Computed values

compound  space group  method  calculated electronic band gap [eV]
Al1 K1 P2 Rb2  Ibam  HSE06  1.64